First-principles data

Co2PtNi4 (Imm2), (010) surface, 7.0 Å film / PBEsol / density of states within about 0.2 eV of the Fermi level 1.400 states/eV per atom / spin polarisation near the Fermi level -74.23 % / largest spin moment on one atom 1.953 μB
tetragonal CoIrTa₄(101) (P4/mcc), 7.8 Å thick film / PBEsol / density of states within about 0.2 eV of the Fermi level 1.030 states/eV per atom
In2SbTe (P4/mmm), (110) surface, 12.2 Å film / r2SCAN / density of states within about 0.2 eV of the Fermi level 0.308 states/eV per atom
tetragonal ZnIr₃(100) (I4/mmm), 3.8 Å thick film / HSE06 / density of states within about 0.2 eV of the Fermi level 0.604 states/eV per atom
orthorhombic RhMoTi₃(001) (Cmcm), 8.8 Å thick film / TM / density of states within about 0.2 eV of the Fermi level 0.924 states/eV per atom
Co2In3 (P-3m1), (0001) surface, 10.5 Å film / r2SCAN / density of states within about 0.2 eV of the Fermi level 0.566 states/eV per atom / spin polarisation near the Fermi level -37.12 % / largest spin moment on one atom 1.315 μB
W2Co (I4/mcm) / HSE06 / density of states within about 0.2 eV of the Fermi level 0.569 states/eV per atom
Y2RhAl4Ge2 (I4/mmm) / PBEsol / density of states within about 0.2 eV of the Fermi level 0.284 states/eV per atom / shear modulus (Hill average) 60.42 GPa / Young's modulus (Hill average) 150.3 GPa / elastic constant C11 184.2 GPa / elastic constant C12 49.17 GPa / elastic constant C13 52.65 GPa
Sc4FeCo3, (100) film, about 9 Å thick ({110} on the underlying cubic axes) / r2SCAN / density of states within about 0.2 eV of the Fermi level 0.645 states/eV per atom / spin polarisation near the Fermi level -41.69 % / largest spin moment on one atom 2.409 μB
MoCo3Ni4 (I4/mmm), (100) surface, 5.2 Å film / HISS / density of states within about 0.2 eV of the Fermi level 0.184 states/eV per atom / spin polarisation near the Fermi level 40.19 % / largest spin moment on one atom 2.229 μB
monoclinic Mo₂WNb₃ (Cm) / optB88-vdW / density of states within about 0.2 eV of the Fermi level 0.557 states/eV per atom
L12 Al₃Dy / HSE06 / density of states within about 0.2 eV of the Fermi level 1.071 states/eV per atom / spin polarisation near the Fermi level -75.93 % / largest spin moment on one atom 4.597 μB
triclinic Cu₃Au₂Pt₂(010) (P1̄), 10.7 Å thick film / vdW-DF3-opt1 / density of states within about 0.2 eV of the Fermi level 0.451 states/eV per atom
tetragonal SnCuBa (P4/nmm) / LDA / density of states within about 0.2 eV of the Fermi level 0.616 states/eV per atom
Zr4Ag (I4/m), (101) surface, 3.6 Å film / PBEsol / density of states within about 0.2 eV of the Fermi level 1.885 states/eV per atom
monoclinic Au₇Pd₂Ca₃(100) (C2/m), 9.0 Å thick film / r2SCAN+SOC / density of states within about 0.2 eV of the Fermi level 0.334 states/eV per atom
tetragonal Zn₂Rh₂Ba(100) (I4/mmm), 9.0 Å thick film / HSE06 / density of states within about 0.2 eV of the Fermi level 0.337 states/eV per atom
tetragonal GaRhO₄(100) (I4₁md), 9.5 Å thick film / HSE06 / density of states within about 0.2 eV of the Fermi level 0.386 states/eV per atom
trigonal Ge₂Te₃ (P3̄1m) / r2SCAN+rVV10 / density of states within about 0.2 eV of the Fermi level 0.354 states/eV per atom
Ti2CuH2 (I4/mmm) / LDA / density of states within about 0.2 eV of the Fermi level 0.690 states/eV per atom
monoclinic ZrHf₄C₂N₃(110) (C2/m), 9.1 Å thick film / PBEsol / density of states within about 0.2 eV of the Fermi level 0.400 states/eV per atom
hexagonal Pt₂YbB(112̄0) (P6₂22), 8.9 Å thick film / v2-sregTM / density of states within about 0.2 eV of the Fermi level 0.346 states/eV per atom
trigonal Ag₇Pd₂(101̄0) (P3̄1m), 17.0 Å thick film / r2SCAN / density of states within about 0.2 eV of the Fermi level 0.287 states/eV per atom
tetragonal Al₃Ru₂ (I4/mmm) / r2SCAN / density of states within about 0.2 eV of the Fermi level 0.240 states/eV per atom
trigonal CoIr(101̄1) (P3̄m1), 6.6 Å thick film / HISS / density of states within about 0.2 eV of the Fermi level 0.411 states/eV per atom / spin polarisation near the Fermi level 0.35 % / largest spin moment on one atom 2.262 μB
TiV5 (Cmmm), (100) surface, 6.4 Å film / HSEsol / density of states within about 0.2 eV of the Fermi level 1.005 states/eV per atom
tetragonal PdBaGe₃(100) (I4mm), 6.8 Å thick film / PBEsol / density of states within about 0.2 eV of the Fermi level 0.504 states/eV per atom
AuCuSn2 (P-3m1), (10-10) surface, 3.7 Å film / HSE06 / density of states within about 0.2 eV of the Fermi level 0.471 states/eV per atom
tetragonal Ag₄Au₄Pt(001) (I4/mmm), 4.1 Å thick film / r2SCAN (remark: doubtful: the k-mesh, or the interpolation on it, may be too coarse) / density of states within about 0.2 eV of the Fermi level 0.224 states/eV per atom
cubic GaMn₂W (Fm3̄m) / r2SCAN-L / density of states within about 0.2 eV of the Fermi level 0.670 states/eV per atom / mean Fermi velocity 2.175 10⁵ m/s / spin polarisation near the Fermi level -86.53 % / largest spin moment on one atom 0.661 μB
AlCu₂, (001)-oriented film, approximately 8 Å in thickness, {0001}-oriented with respect to the parent hexagonal axes / HSE06 / density of states within about 0.2 eV of the Fermi level 0.296 states/eV per atom
TiRhPtZn (I-4m2) / AM05 / density of states within about 0.2 eV of the Fermi level 0.344 states/eV per atom / mean Fermi velocity 5.841 10⁵ m/s